formula	system	theory	remark	segregation energy at the most stable site, relative to the most stable site in bulk Ru (negative = bound) [eV]
molybdenum at a Σ7 (0001) twist boundary in hexagonal close-packed ruthenium	0.75 at/nm² of solute	r2SCAN	this method missed its lab check	-0.14